CoCu5 [P4/mmm], +2.25% uniaxial strain along [001] | DFT-HSE06 | computed VBM–CBM gap: 0.00 eV
tetragonal Tl2SCl4IBr [I4mm, tetragonal] | DFT-HSE06 | average volume per atom: 30.3 A^3/atom
orthorhombic Ni-Ir-Co compound Ni3IrCo4 [C222, orthorhombic] | r2SCAN+rVV10 | density of electronic states g(E) within roughly 0.4 eV on either side of the Fermi level: 0.843 states/eV per atom | degree of spin polarisation around EF: -58.20 % | largest atomic spin magnetic moment: 2.019 Bohr magnetons | ΔE_mix vs. I41/amd IrCo and I41/amd NiCo: -6.186 meV atom⁻¹
delta′-Ti2N | PET-OMAD-S (machine-learned potential) | min. optical phonon freq. at Γ (imag. as negative): 212.1 1/cm
orthorhombic Ti-Cu-Al compound TiCuAl [Immm, orthorhombic] | PET-OMAD-S (machine-learned potential) | E_f: -0.28 eV/atom
rhombohedral BeCd3SeTe3 [R3m, rhombohedral] | DFT-HSE06 | E_f: -0.49 eV/atom
monoclinic Na2HgCl2Br2 [C2, monoclinic] | DFT-PBEsol (remark: without LO-TO splitting) | maximum zone-center phonon frequency (no LO-TO splitting): 216 1/cm
rhombohedral In4GaP3As2 [R3m, rhombohedral], +1.5% uniaxial deformation along [11-20] | MACE-MPA-0 (machine-learned potential) (remark: without LO-TO splitting) | maximum zone-center phonon frequency (no LO-TO splitting): 327 1/cm
cubic Mo-Zn compound MoZn4 [Im-3m, cubic] | DFT-PBEsol | average volume per atom: 20.2 A^3/atom
KNa2TlBr4 [P2/m] | PBEsol+D3 | average volume per atom: 29.7 A^3/atom
hexagonal LaHBrI [P6_3mc, hexagonal] | rVV10 | elastic modulus C13: 10.85 GPa | elastic modulus C33: 32.53 GPa | elastic modulus C44: 8.44 GPa | Poisson's ratio (Hill): 0.255
LaTi2PdRh [I4mm] | DFT-HSE06 | incompressibility: 111 GPa
rhombohedral yttrium lutetium aluminum oxide Y2LuAlO6 [R-3, rhombohedral] | DFT-PBEsol | Hill-averaged shear modulus GH: 74.70 GPa | Young's modulus E in the Hill approximation: 191.1 GPa | elastic modulus C11: 326.4 GPa | elastic modulus C12: 127.9 GPa | elastic modulus C13: 54.19 GPa
tetragonal hafnium niobium vanadium carbide HfNb2VC4 [P4/mmm, tetragonal] | DFT-PBEsol (remark: without LO-TO splitting) | maximum zone-center phonon frequency (no LO-TO splitting): 687 1/cm
rhombohedral Mg7Se2Te5 [R3m, rhombohedral] | DFT-PBEsol | E_f: -0.92 eV/atom
BaMgCO3F2 [P63/m] | DFT-r2SCAN | E_f: -2.97 eV/atom
BaMg2Pt [R3m] | MACE-MPA-0 (machine-learned potential) | Hill-averaged shear modulus GH: 16.34 GPa | Young's modulus E in the Hill approximation: 42.75 GPa | elastic modulus C11: 68.82 GPa | elastic modulus C12: 38.51 GPa | elastic modulus C13: 20.07 GPa | elastic modulus C33: 50.26 GPa
cubic cesium strontium cadmium chloride Cs2SrCdCl6 [Fm-3m, cubic], +1.6% biaxial strain in (110), no Poisson relaxation | PET-OMAD-S (machine-learned potential) | energy relative to the unstrained structure: 2.981 meV atom⁻¹ | avg. in-plane stress (+ = tension): 0.913 GPa
K3ScBr6 [C2/m] | DFT-r2SCAN | E_f: -2.09 eV/atom
monoclinic barium yttrium oxide Ba2Y2O5 [C2/m, monoclinic] | r2SCAN+D3(BJ)-ATM | electron effective mass m*: 0.71 m0
trigonal RbMgSbCl6 [P312, trigonal] | AM05 | electron effective mass m*: 1.35 m0
YRu2GeSi [I4mm], +2% biaxial strain in the (001) plane | PET-OMat-S (machine-learned potential) | min. optical phonon freq. at Γ (imag. as negative): 117.2 1/cm
monoclinic KTlTeSe4 [Cm, monoclinic] | MN12-SX | computed VBM–CBM gap: 1.49 eV
Si2CGe [P-4m2], -1.5% uniaxial strain along [100] | SCAN+rVV10 | density of electronic states g(E) within roughly 0.2 eV on either side of the Fermi level: 0.064 states/eV per atom